Calculated properties

| formula | symmetry | system | functional | lattice thermal conductivity κ$_{L}$ of an individual 100 nm crystallite along the a axis [W m⁻¹ K⁻¹] | phonon thermal conductivity in the b direction inside one 100 nm grain [W m⁻¹ K⁻¹] | κ$_{L}$ ∥ c (within one 100 nm grain) [W m⁻¹ K⁻¹] |
|---|---|---|---|---|---|---|
| CaGeSeO6 | P-31c | at 600 K | r²SCAN | 6.2 | 6.2 | 2.5 |